Simulation summary

When Bi₂GaAu₇ (P4̄m2) is calculated with DFT (r2SCAN), the field gradient Vzz (Ga) is 2.98 ×10²¹ V/m², the field gradient's asymmetry (Ga) is 0.00, the quadrupole coupling size (Ga) is 12.3 MHz, the highest NQR line (Ga) is 6.16 MHz, the field gradient Vzz (Bi) is -14.2 ×10²¹ V/m² and the field gradient's asymmetry (Bi) is 0.24.
When Th2IrBr2 (R-3m) is calculated with r²SCAN+rVV10, the states at the Fermi level is 0.54 per eV per atom.
We ran r²SCAN+rVV10 on In₂Se (P6₃/mmc) and found that its calculated band gap is 0.0 eV.
When AgZn (Cmmm) is calculated with DFT (r2SCAN), the interband ε2 (3 eV) is 8.5 and the interband ε2 (5 eV) is 3.3.
We ran r²SCAN+U on FeAg₂SrF₈ (P2/m) and found that its volume is 14 Å³ per atom.
When Ba3AsP2 (P-62m) is calculated with r²SCAN+rVV10, the energy above hull is 24 meV/atom, the cohesive energy is 4.06 eV/atom and the density is 4.46 g/cm³.
When Al(NO₃)₃·6H₂O (C2/c) is calculated with r²SCAN+rVV10 shifted to the HSE06 gap, the refractive index at 589 nm (at 17° from a) is 1.51, the refractive index at 589 nm (at 14° from c) is 1.57 and the refractive index at 589 nm (along b) is 1.61.
When AlLa₅Te₄ (I4/m) is calculated with r²SCAN+rVV10, the electrons per atom (filled shells, Te 5s) is 1.6, the band centre from the Fermi level (filled shells, Te 5s) is -12.04 eV, the electrons per atom (filled shells, Te 5p) is 4.4 and the band centre from the Fermi level (filled shells, Te 5p) is -3.77 eV.
We ran r²SCAN+rVV10 on BiSrNa₂H (P4/mmm) and found that its volume is 24 Å³ per atom.
We ran DFT (r2SCAN) on In₄ZrY₃ (P4/mmm) and found that its electrons per atom (filled shells, In 5p) is 2.2 and its band centre from the Fermi level (filled shells, In 5p) is -2.42 eV.
We ran DFT (r2SCAN) on GaLaSi (I4₁md) and found that its states at the Fermi level per eV per atom of its element (La 5d) is 0.36, its states at the Fermi level per eV per atom of its element (La 4f) is 0.071, its states at the Fermi level per eV per atom of its element (Ga 4s) is 0.060, its states at the Fermi level per eV per atom of its element (Ga 4p) is 0.11 and its states at the Fermi level per eV per atom of its element (Si 3p) is 0.099.
We ran r²SCAN+U on WMnMg₂O₆ (R3) and found that its mean Bader basin volume (Mg) is 4.7 Å³, its mean Bader basin volume (Mn) is 10.0 Å³, its mean Bader basin volume (W) is 8.6 Å³ and its mean Bader basin volume (O) is 13.5 Å³.
When Ca2ZnIn3 (Pmm2) is calculated with DFT (r2SCAN), the elastic constant (C11) is 46.6 GPa, the elastic constant (C12) is 24.7 GPa, the elastic constant (C13) is 25.6 GPa, the elastic constant (C22) is 110 GPa, the elastic constant (C23) is 30.9 GPa and the elastic constant (C33) is 108 GPa.
We ran DFT (r2SCAN) on LaPdAl2 (Cmcm) (remark: metallic, and in good metals electrons carry most of the heat) and found that its bulk over shear modulus is 2.12, its longitudinal sound speed is 4.76 km/s, its transverse sound speed is 2.56 km/s, its mean sound speed is 2.86 km/s, its Debye temperature is 306 K and its minimum lattice thermal conductivity is 0.71 W/(m K).
We ran r²SCAN+U+rVV10 on Ca3VCl8 (R-3m) and found that its magnetic moment is 0.0 μB per atom.
When Al₂Mo₃GeSi₃ (C2) is calculated with DFT (r2SCAN), the elastic constant (C44) is 135 GPa, the elastic constant (C55) is 120 GPa, the elastic constant (C66) is 154 GPa, the elastic constant (C15) is 2.9 GPa, the elastic constant (C25) is -2.8 GPa and the elastic constant (C35) is 6.8 GPa.